Simulation summary

Within DFT-PBEsol, beta-Pt₂Si (remark: without LO-TO splitting) is found to have a maximum zone-center phonon frequency (no LO-TO splitting) of 389 cm⁻¹.
Fe₃Ge₂Sn (P6/mmm) (uniaxial strain ε = -1.5% along [112̄0]) was studied in DFT-r2SCAN (remark: without LO-TO splitting), where its maximum zone-center phonon frequency (no LO-TO splitting) equals 315 cm⁻¹.